formula  system  theory  remark  dissociation energy into the defect plus a free CH3 radical (positive if bound), charge 0 conserved [eV]  binding energy (positive if bound) relative to a free CH3 radical (Fermi level at the VBM of Si0.75Ge0.25) [eV]  binding energy (positive if bound) relative to a free CH3 radical (Fermi level at mid-gap of Si0.75Ge0.25) [eV]  binding energy (positive if bound) relative to a free CH3 radical (Fermi level at the CBM of Si0.75Ge0.25) [eV]
Si dangling bond (backed by two Ge and one O) with added CH3 near the interface of HfO2/SiO2 on Si0.75Ge0.25(001) strained to Si  0.4 Å into the Si0.75Ge0.25 from interface 4, the lower (001) face of Si0.75Ge0.25 against SiO2  HSE  one site in one model; the site was built around H, so may be tight; a lower structure may be missing; not checked against measurements  3.46  3.46  3.46  3.24